{"formula": "triclinic CaB₈O₇N₄", "sg": "No. 1", "xc": "r²SCAN", "bulk modulus [GPa]": 86}
{"formula": "orthorhombic CrNiP₄ (chromium nickel phosphide)", "sg": "No. 18", "xc": "r²SCAN", "bulk modulus [GPa]": 121}
{"formula": "monoclinic KSb(PO₄)₂", "sg": "No. 12", "xc": "r²SCAN", "bulk modulus [GPa]": 42}
{"formula": "γ-Mg₂SiO₄", "xc": "r²SCAN", "bulk modulus [GPa]": 192, "lab value": "bulk modulus = 183 GPa (spinel)"}
{"formula": "rhombohedral Sc₂CF₂", "sg": "No. 166", "xc": "r²SCAN+rVV10", "bulk modulus [GPa]": 64}
{"formula": "orthorhombic Mo₂BP", "sg": "No. 38", "xc": "r²SCAN", "bulk modulus [GPa]": 264}
{"formula": "cubic NpRu₂Si (neptunium ruthenium silicide)", "sg": "No. 225", "xc": "r²SCAN", "bulk modulus [GPa]": 204}
{"formula": "EuRhPd", "sg": "Imma", "xc": "r²SCAN", "bulk modulus [GPa]": 118}
{"formula": "tetragonal Li₃Ga₄ intermetallic", "sg": "No. 115", "xc": "r²SCAN", "bulk modulus [GPa]": 51}
{"formula": "orthorhombic Cs₂AgCuF₈ (cesium silver copper fluoride)", "sg": "No. 71", "xc": "r²SCAN+rVV10", "bulk modulus [GPa]": 28}
{"formula": "tetragonal RbGdTe₄ (rubidium gadolinium telluride)", "sg": "No. 125", "xc": "r²SCAN", "bulk modulus [GPa]": 28}
{"formula": "tetragonal ordered BaW₀.₅Mo₀.₅O₃", "sg": "No. 139", "xc": "r²SCAN+U", "bulk modulus [GPa]": 168}
{"formula": "tetragonal RbBa₄Sb₃O", "sg": "No. 140", "xc": "r²SCAN+rVV10", "bulk modulus [GPa]": 28}
{"formula": "YCd2", "sg": "I4/mmm", "xc": "r²SCAN", "bulk modulus [GPa]": 59}
{"formula": "orthorhombic YAuGe (yttrium gold germanide)", "sg": "No. 44", "xc": "r²SCAN", "bulk modulus [GPa]": 97}
{"formula": "TiVC2", "sg": "I41/amd", "xc": "r²SCAN", "bulk modulus [GPa]": 292}